Calculated properties

- an N vacancy near the interface of Al2SiO5 on GaN(0001), 3.5 Å into the GaN from interface 2, the N face, (000-1), of GaN against Al2SiO5, at a site bonded to 4 Ga: DFT-HSE06 (remark: one site in one model; one charge is only metastable; this method missed its lab check) +1/-1 trap level above the valence band edge of amorphous Al2SiO5 4.21 eV, (+1/-1) charge transition level below the CBM of amorphous Al2SiO5 1.51 eV